DFT results

The C_{Al}-Zn_{Al} complex in alpha-Al2O3 (charge -1, spin 1/2, about C1 symmetry) was studied in r2SCAN on HSE06 geometries, where its net spin on all the Al atoms equals 0.05 electrons, its net spin on all the C atoms equals 0.68 electrons, its net spin on all the O atoms equals 0.27 electrons and its net spin on all the Zn atoms equals 0.00 electrons.
The Ca_{Al}-Mg_{Al} complex in 2H-AlN (charge 0, spin 1, about Cs symmetry) was studied in DD-PBE0 on HSE06 geometries (remark: the ground state is unsure), where its net spin on all the Al atoms equals -0.01 electrons, its net spin on all the Ca atoms equals 0.10 electrons, its net spin on all the Mg atoms equals 0.00 electrons and its net spin on all the N atoms equals 1.91 electrons.